r²SCAN gives an As substitutional on Ge (AsGe) in GeSi9 (I-4) (site fraction 1/4) (remark: doubtful: it includes the strain energy of another functional's geometry) a substitutional energy of 0.5 eV.
SevenNet-0 (machine-learned potential) predicts that an As substitutional on Sn (AsSn) in Si2GeSn (P-4m2) (site fraction 1/8) has a substitutional energy of -0.4 eV.
PBE gives a P substitutional on C (PC) (4-fold site) in WSiC2 (P6_3mc) (site fraction 1/16) a substitutional energy of -0.5 eV.
PBEsol predicts that a Fe substitutional on Co (FeCo) (site 2 of 3) in Co3Li4OF8 (Cm) (site fraction 1/9) has a substitutional energy of -0.6 eV.